Computed values

crystal & space group & system & functional & result \\
\hline
MoVPt$_{2}$Se$_{8}$ & P2 & - & BEEF-vdW & density of states within about 0.4 eV of the Fermi level 0.368 states/eV per atom; spin polarisation near the Fermi level -14.35 %; largest spin moment on one atom 1.098 μB \\
V$_{5}$Mo & P-3m1 & - & r²SCAN & density of states within about 0.4 eV of the Fermi level 1.348 states/eV per atom \\
ordered ScTe$_{0.25}$Se$_{0.75}$ & Pmmm & neutral Se-on-Te antisite defect (SeTe), 32-atom simulation cell & HSEsol & density of states within about 0.4 eV of the Fermi level 0.508 states/eV per atom \\
MnWN2 & P63/mmc & - & GGA-PBEsol & density of states within about 0.4 eV of the Fermi level 0.432 states/eV per atom; spin polarisation near the Fermi level -6.17 %; largest spin moment on one atom 2.225 μB \\